Mg₃O₅Zn₂ [R-3m], neutral Mg vacancy (site 1 of 2), 40-atom host supercell / DFT (r2SCAN) / largest atomic spin magnetic moment: 0.220 μ_B